Q: What does rev-vdW-DF2 on r2SCAN+rVV10 geometries give for one Xe atom in porous organosilicate glass (SiCOH) with two methyl groups to three Si (modelled as Si27C18O45H54) (remark: not checked against measurements; the glass is a bond-switching model; in some cells the gas only turns or shifts at the saddle, or one of the path's saddles is unconfirmed, so the barrier may be too low, or the top is approximate, as no saddle converged)?
A: The barrier to permeation (highest point of the easiest path through the glass, relative to the free gas, median over 5 cells) is -0.05 eV and the barrier to diffusion (highest point of the easiest path through the glass, relative to the lowest site, median over 5 cells) is 0.25 eV.